| crystal | case | method | effective coordination number of Gd | mean bond length of Gd [Å] | effective coordination number of Hf | mean bond length of Hf [Å] | effective coordination number of O | mean bond length of O [Å] |
|---|---|---|---|---|---|---|---|---|
| monoclinic (P21/c) HfO2 with Gd on 6.25% of the cation sites and compensating vacancies on 1.56% of the O sites | clamped to the polar phase's (111) plane at +2% biaxial strain, in its own lowest orientation, one quasi-random Hf30Gd2O63 cell | r2SCAN+rVV10 | 6.7 | 2.287 | 6.6 | 2.120 | 3.3 | 2.124 |